We ran r²SCAN on a neutral indium vacancy defect in La3InO3 (space group No. 12) (28-atom host supercell, chemical potentials taken from the elemental phases) and found that its ΔEf is 1.94 eV.

When neutral interstitial hydrogen in MnAuO3 (space group No. 11) (30-atom host supercell, chemical potentials taken from the elemental phases) is calculated with rMS-RPBEl (remark: not the ground state; doubtful: it includes the strain energy of another functional's geometry), the ΔEf is -0.02 eV.

When a neutral Nb vacancy in TaNbN2 (space group P-3m1) (36-atom cell, from the pure elements) is calculated with LDA (remark: doubtful: it includes the strain energy of another functional's geometry), the ΔEf is 3.73 eV.

We ran PBEsol on a neutral titanium vacancy defect in TiSi4C5 (space group No. 44) (50-atom host supercell, chemical potentials taken from the elemental phases) and found that its ΔEf is 6.48 eV.

We ran r²SCAN on a neutral C vacancy (next to 6 Ta) in Ta2NbCN2 (space group Cm) (36-atom cell, from the pure elements) and found that its ΔEf is 2.06 eV.

We ran PET-OMAD-S (machine-learned potential) on a neutral tungsten vacancy defect (site 1 of 3) in Nb3W3Mo (space group No. 8) (28-atom host supercell, chemical potentials taken from the elemental phases) and found that its ΔEf is 3.68 eV.

When a neutral silicon vacancy defect in Zr2Cu2GeSiSb2 (space group No. 115) (32-atom host supercell, chemical potentials taken from the elemental phases) is calculated with SevenNet-l3i5 (machine-learned potential), the ΔEf is 1.41 eV.

When neutral selenium on the tin site in HfSn2Se6 (space group No. 164) (36-atom host supercell, chemical potentials taken from the elemental phases) is calculated with r2SCAN+D3(BJ), the ΔEf is 1.99 eV.

When a neutral phosphorus vacancy defect (next to 2 B) in GaB3N2P2 (space group No. 8) (32-atom host supercell, chemical potentials taken from the elemental phases) is calculated with r2SCAN+SOC (remark: doubtful: it includes the strain energy of another functional's geometry), the ΔEf is 1.49 eV.

We ran PBEsol on a neutral Ca vacancy (7-fold site) in Ca3RhZn3 (space group P-1) (28-atom cell, from the pure elements) and found that its ΔEf is 1.30 eV.

When a neutral indium vacancy defect (site 5 of 7) in In7GaSe6S2 (space group No. 1) (32-atom host supercell, chemical potentials taken from the elemental phases) is calculated with SCAN+rVV10 (remark: doubtful: it includes the strain energy of another functional's geometry), the ΔEf is 2.50 eV.

We ran r2SCAN+rVV10 on a neutral oxygen vacancy defect (4-fold site) in RbScS2O8 (space group No. 147) (36-atom host supercell, chemical potentials taken from the elemental phases) and found that its ΔEf is 2.70 eV.

We ran WC on a neutral bismuth vacancy defect (7-fold site) in LiBi4Nb3O14 (space group No. 15) (44-atom host supercell, chemical potentials taken from the elemental phases) (remark: doubtful: it includes the strain energy of another functional's geometry) and found that its ΔEf is 5.78 eV.

We ran PET-OMAD-S+D3(BJ) (machine-learned potential) on a neutral tellurium vacancy defect (site 1 of 12) in BiInSb6Te12 (space group No. 1) (40-atom host supercell, chemical potentials taken from the elemental phases) and found that its ΔEf is 1.46 eV.

When a neutral zinc vacancy defect (site 1 of 5) in CdZn5S5Se (space group No. 8) (36-atom host supercell, chemical potentials taken from the elemental phases) is calculated with r2SCAN+rVV10 (remark: doubtful: it includes the strain energy of another functional's geometry), the ΔEf is 4.18 eV.

We ran r2SCAN+D3(BJ) on neutral scandium on the yttrium site in YSAG (yttrium scandium aluminium garnet) (80-atom host supercell, chemical potentials taken from the elemental phases) and found that its ΔEf is 1.05 eV.

When a neutral native selenium interstitial in Sb2Se (space group No. 164) (Se-rich case, periodic cell with 36 atoms) is calculated with HSE06+D3(BJ) (remark: doubtful: it includes the strain energy of another functional's geometry), the ΔEf is 0.88 eV.

When a neutral native selenium interstitial in HfTaTi2Se8 (space group No. 8) (36-atom host supercell, chemical potentials taken from the elemental phases) is calculated with HSE06+D3(BJ) (remark: doubtful: it includes the strain energy of another functional's geometry), the ΔEf is 1.70 eV.

We ran HSE06 on a neutral palladium vacancy defect (site 1 of 2) in Nb12Pd3In (space group No. 47) (32-atom host supercell, chemical potentials taken from the elemental phases) (remark: doubtful: it includes the strain energy of another functional's geometry) and found that its ΔEf is 4.27 eV.

We ran vdW-DF2 on a neutral Sc-on-Ge antisite in Sc3FeIn3Ge2 (space group P31m) (27-atom cell, from the pure elements) (remark: doubtful: it includes the strain energy of another functional's geometry) and found that its ΔEf is 2.86 eV.

When a neutral Fe-on-Cu antisite in Sc8FeCu2 (space group C2/m) (33-atom cell, from the pure elements) is calculated with PBEsol, the ΔEf is 0.42 eV.

When a neutral tin vacancy defect (next to 3 Cu) in Sr3CuSn3 (space group No. 2) (28-atom host supercell, chemical potentials taken from the elemental phases) is calculated with HSE06 (remark: doubtful: it includes the strain energy of another functional's geometry), the ΔEf is 1.41 eV.

When a neutral selenium vacancy defect in PbSnSSe (space group No. 10) (32-atom host supercell, chemical potentials taken from the elemental phases) is calculated with r2SCAN+SOC (remark: doubtful: it includes the strain energy of another functional's geometry), the ΔEf is 1.49 eV.

We ran PBEsol on a neutral Bi vacancy (site 1 of 4) in Ca4Ag3Bi8 (space group P-4m2) (30-atom cell, from the pure elements) and found that its ΔEf is 0.64 eV.

When neutral zirconium on the aluminum site in ZrRuAl (space group No. 157) (27-atom host supercell, chemical potentials taken from the elemental phases) is calculated with BEEF-vdW (remark: doubtful: it includes the strain energy of another functional's geometry), the ΔEf is 1.15 eV.

We ran MACE-MPA-0 (machine-learned potential) on a neutral Si vacancy (site 2 of 3) in Sr3La3Si4 (space group C2) (30-atom cell, from the pure elements) and found that its ΔEf is 1.97 eV.

We ran r²SCAN on neutral interstitial hydrogen in MgZr2Al (space group No. 139) (32-atom host supercell, chemical potentials taken from the elemental phases) and found that its ΔEf is -0.51 eV.

We ran PET-OMAD-S (machine-learned potential) on a neutral scandium vacancy defect (14-fold site) in YSc4Ir5 (space group No. 123) (40-atom host supercell, chemical potentials taken from the elemental phases) and found that its ΔEf is 4.65 eV.

When neutral zinc on the indium site (site 2 of 3) in Ba2Zn3In4Sn (space group No. 115) (30-atom host supercell, chemical potentials taken from the elemental phases) is calculated with MACE-MPA-0 (machine-learned potential), the ΔEf is 0.41 eV.

We ran PBEsol on neutral interstitial hydrogen in Tl2PtCl5Br (space group No. 107) (36-atom host supercell, chemical potentials taken from the elemental phases) and found that its ΔEf is 0.57 eV.

We ran optB88-vdW on a neutral Ni-on-As antisite in Ca6NiAs2 (space group P-62m) (27-atom cell, from the pure elements) (remark: doubtful: it includes the strain energy of another functional's geometry) and found that its ΔEf is 2.87 eV.

We ran PBEsol on a neutral germanium vacancy defect (site 1 of 2) in Ge3Si3N8 (space group No. 143) (28-atom host supercell, chemical potentials taken from the elemental phases) and found that its ΔEf is 9.55 eV.